{"compound": "NiTcCl6", "space_group": "P-31m", "method": "r2SCAN+U+rVV10", "total magnetic moment per atom [μ_B/atom]": 0.00}
{"compound": "AgMgMnCl6", "space_group": "P-31c", "method": "r2SCAN+U", "calculated band gap Eg [eV]": 0.00}
{"compound": "BiNi2FeO6", "space_group": "R3", "method": "r2SCAN+U", "electric field gradient (EFG) Vzz at bismuth nuclei [×10²¹ V/m²]": 9.24, "η of the EFG at Bi": 0.00, "Bi quadrupolar coupling constant CQ (absolute value) [MHz]": 94.3, "maximum bismuth nuclear quadrupole resonance (NQR) frequency [MHz]": 15.7, "electric field gradient (EFG) Vzz at iron nuclei [×10²¹ V/m²]": 2.44, "η of the EFG at Fe": 0.00}
{"compound": "CeYbPo3", "space_group": "Cmcm", "method": "r2SCAN+rVV10", "volume [Å³ per atom]": 35.2}